1. amorphous SiO₂ with 4.1 OH/nm², reaction Mo(CO)6 → Mo(CO)5* + CO, 1.45 nm² cell: r2SCAN+rVV10 (remark: one patch of a glass that a learned potential made; the slab has a lower form) Bader charge of the reacting O atom at the transition state -1.49 e, Bader charge of the reacting Mo atom at the transition state 1.46 e, Bader charge of the reacting C atom at the transition state 1.17 e